Calculated properties

HISS predicts that monoclinic Cu1 O8 P2 Sr2 in #12 (remark: not the ground state) has a calculated VBM–CBM gap of 4.76 eV. r²SCAN gives LaAu in Pnma a calculated VBM–CBM gap of 0.00 eV. HSE predicts that a (110) film of Ba1 In1 Sr1 (approximately 14 Å thick, with La on the outermost Ba sites) has a calculated VBM–CBM gap of 0.00 eV. HSE gives a tetragonal Co1 Fe1 Sn4(100) slab in #97 (t_film = 12.6 Å) a calculated VBM–CBM gap of 0.00 eV. HSEsol+SOC gives a monoclinic Au1 Cu1 Sr2(010) slab in #11 (t_film = 6.7 Å) a calculated VBM–CBM gap of 0.00 eV. HISS predicts that the (11-20) surface of SrYZn2Ga2 in P-3m1 (8.9 Å film) has a calculated VBM–CBM gap of 0.00 eV. HLE17 gives tetragonal Bi2 Ga2 Sn1 in #139 a calculated VBM–CBM gap of 0.00 eV. r²SCAN gives cubic Cd6 Ru1 in #225 a calculated VBM–CBM gap of 0.00 eV. TPSSh gives cubic Al1 Cs1 H6 K1 Li1 in #216 a calculated VBM–CBM gap of 3.35 eV. HSE predicts that a monoclinic Bi1 K1 O2(100) slab in #15 (t_film = 12.8 Å) has a calculated VBM–CBM gap of 3.02 eV. LDA predicts that the (001) surface of Sr2Ga3 in Cmcm (6.5 Å film) has a calculated VBM–CBM gap of 0.00 eV. GGA-PBEsol predicts that a tetragonal Ag1 Fe1 Sc2(110) slab in #123 (t_film = 8.8 Å) (remark: doubtful) has a calculated VBM–CBM gap of 0.00 eV. r²SCAN predicts that a hexagonal C1 Hf2 Zn1(10-10) slab in #194 (t_film = 14.0 Å) has a calculated VBM–CBM gap of 0.00 eV. r2SCAN+D3(BJ) gives a tetragonal Li3 Nb1 O4(100) slab in #139 (t_film = 4.1 Å) a calculated VBM–CBM gap of 3.90 eV. HSE03 gives an orthorhombic Hf1 O8 Si1 Sn2(001) slab in #71 (t_film = 10.0 Å) a calculated VBM–CBM gap of 2.93 eV. HSE03 predicts that a hexagonal Ca5 Pb3 Zn1(11-20) slab in #193 (t_film = 9.4 Å) has a calculated VBM–CBM gap of 0.00 eV. HSE predicts that Zn3As2O8 in P-1 has a calculated VBM–CBM gap of 4.07 eV. HSE06+D3(BJ) gives Nb5SeO in Cmmm (remark: doubtful: it relaxed to a cell whose proportions differ from the given one's by over 8%) a calculated VBM–CBM gap of 0.00 eV. GGA-PBEsol predicts that a (11-20) film of YIr2O6 (about 10 Å thick (on the ordered crystal's own axes), with S for the outermost O) has a calculated VBM–CBM gap of 0.00 eV. HSEsol predicts that the (110) surface of Cs2Pt3Te4 in Fmmm (12.1 Å film) has a calculated VBM–CBM gap of 0.00 eV. HISS gives Cu5Hg2Al in Fmmm a calculated VBM–CBM gap of 0.00 eV. BLYP predicts that monoclinic Ba1 Ca3 La2 Nb2 O12 in #6 has a calculated VBM–CBM gap of 3.20 eV. GGA-PBEsol predicts that an orthorhombic Si1 Zn1 Zr2(010) slab in #38 (t_film = 3.8 Å) has a calculated VBM–CBM gap of 0.00 eV. r2SCAN+D3(BJ) predicts that monoclinic Al2 In1 P3 in #9 has a calculated VBM–CBM gap of 1.96 eV. r²SCAN predicts that a hexagonal Ba1 Ni3(11-20) slab in #194 (t_film = 10.2 Å) has a calculated VBM–CBM gap of 0.00 eV. HISS gives a (010) film of C2 La2 O1 (approximately 9 Å thick, indexed in the ordered unit cell, with N on the outermost C sites) a calculated VBM–CBM gap of 0.00 eV. rMS-RPBEl gives a tetragonal Ni1 P1 Ta4(101) slab in #124 (t_film = 7.6 Å) a calculated VBM–CBM gap of 0.00 eV. SOGGA gives the (100) surface of K2MgSnTe4 in I-42m (4.3 Å film) a calculated VBM–CBM gap of 1.76 eV. HSE06+D3 gives a sheet of trigonal F2 O6 P2 Zr1 in #164 (2-layer slab) a calculated VBM–CBM gap of 6.13 eV. PBEsol+DMFT gives orthorhombic Co1 Fe1 Si1 in #62 a calculated VBM–CBM gap of 0.00 eV. HSE predicts that a Ge-III(100) slab (H-terminated 11.9 Å slab) has a calculated VBM–CBM gap of 1.62 eV. PBE0 gives monoclinic Hf1 Mo1 O5 in #6 a calculated VBM–CBM gap of 2.85 eV.